ruthenium impurity at a Σ13 (510)/[001] symmetric tilt grain boundary in face-centered cubic copper, occupying Cu lattice sites, 3.07 solutes per nm² by r2SCAN meta-GGA (remark: the functionals differ on the solute's moment) → magnetic moment of the Ru solute 1.43 μB